GaAuSiO<sub>5</sub> [P1] by r2SCAN meta-GGA => density 5.76 g/cm³, energy above competing phases 72 meV/atom, cohesive energy 4.90 eV/atom, states at Fermi level 0.10 per eV per atom
Mo<sub>2</sub>CrF<sub>9</sub> [Cmcm] by r²SCAN+U => density 3.59 g/cm³, energy above competing phases 25 meV/atom
Al<sub>3</sub>Mn<sub>4</sub>Ta<sub>2</sub>C<sub>3</sub> [Cmcm], double counting: fixed, bands: r2scan, kelvin: 600 by r²SCAN+DMFT at 600 K with a fixed double counting => magnetic ions' share of the states at the poorer edge of the gap by DMFT, taken as 0 if there is no gap or a wide band sets it 0.00 %
Ni3MoO6 [P-1] by r²SCAN+U => formation energy -1.46 eV/atom
ZrScN [P6<sub>3</sub>mc] by r2SCAN meta-GGA => magnetic moment 0.00 μB/atom
AuZn<sub>2</sub>SbO<sub>6</sub> [Ibca] by r²SCAN+rVV10 => density 7.75 g/cm³, cohesive energy 3.96 eV/atom
Ga<sub>2</sub>PtPd<sub>3</sub>Sc<sub>2</sub> [P3m1], (01-13) surface plane by r2SCAN meta-GGA => surface energy 1.40 J/m2
NiGe<sub>3</sub> [P-3m1] by r2SCAN meta-GGA => volume 18.2 Å³/atom
NaSiBO<sub>4</sub> [P6<sub>3</sub>] by r2SCAN meta-GGA => formation energy -2.72 eV/atom
Os<sub>2</sub>MgO<sub>6</sub> [Pbcn] by r2SCAN meta-GGA => density 8.50 g/cm³, energy above competing phases 90 meV/atom, cohesive energy 5.38 eV/atom
GaCuGeP<sub>3</sub> [Pnnm] by r²SCAN+rVV10 => formation energy -0.21 eV/atom
GeB<sub>2</sub>Se<sub>5</sub> [Cmcm] by r²SCAN+rVV10 => volume 25.4 Å³/atom
GaPdMn [P6<sub>3</sub>/mmc], (11-24) surface plane by r2SCAN meta-GGA => surface energy 1.37 J/m2
K<sub>2</sub>O [Pnma] by DFT (PBEsol) => formation energy -1.03 eV/atom [experiment: K2O (Fm-3m): formation enthalpy = -361.5 kJ/mol (298 K)]
ZrCuSbO<sub>5</sub> [Cmc2<sub>1</sub>] by r²SCAN+rVV10 => formation energy -2.04 eV/atom
IrMnSi [Pnma] by r2SCAN meta-GGA => largest atomic moment 3.86 μB, magnetisation 0.00 T, size of the spin polarisation at Fermi level 0.00 %, lead of parallel spins over the best other order -24 meV per magnetic atom [experiment: ordered moment = 3.8 μB (for Mn, non-collinear cycloidal magnetic structure, neutron scattering)]
W<sub>7</sub>Sb<sub>8</sub> [Pmna], no spin by r²SCAN+rVV10 => formation energy 0.11 eV/atom
BaTe<sub>3</sub> [P-42<sub>1</sub>m] by diffusion Monte Carlo on cohesion (with LDA's fixed nodes, against r²SCAN) => correction by diffusion Monte Carlo to the cohesive energy 0.07 eV per atom
low clinoenstatite MgSiO<sub>3</sub> by an optimally tuned hybrid => calculated band gap 8.75 eV [experiment: MgSiO3 (enstatite, Pbca): band gap = 8.8 eV (300 K, normal-incidence specular reflectance)]
HfTi3O5 [P-1] by r²SCAN+U => density 6.09 g/cm³, energy above competing phases 120 meV/atom
LaCr3 [P4/nmm] by r2SCAN meta-GGA => largest atomic moment 3.16 μB, magnetisation 0.00 T, size of the spin polarisation at Fermi level 0.00 %
Ni<sub>2</sub>P<sub>2</sub>O<sub>7</sub> [Cc] by r²SCAN+U => shear modulus 53 GPa, Young's modulus 140 GPa
AgPtAuO2 [P2/m] by r2SCAN meta-GGA => formation energy -0.37 eV/atom
orthorhombic NiTiSi by r2SCAN meta-GGA => bulk modulus 187 GPa